{"formula": "(Ca, Zr) co-doped layered hexagonal AlN with 8.33% Ca and 8.33% Zr on the cation sites, layers held flat", "case": "on a wurtzite-phase (0001) template at -1% epitaxial strain, single quasirandom Al40Ca4Zr4N48 supercell", "xc": "DFT (LDA)", "remark": "not checked against measurements", "film energy relative to the wurtzite-type film [meV per formula unit]": 395.8}
{"formula": "(Zn, Zr) co-doped layered hexagonal AlN with 8.33% Zn and 8.33% Zr on the cation sites, layers held flat", "case": "on a wurtzite-phase (0001) template at +1% epitaxial strain, single quasirandom Al40Zn4Zr4N48 supercell", "xc": "DFT (LDA)", "remark": "not checked against measurements", "film energy relative to the wurtzite-type film [meV per formula unit]": 261.0}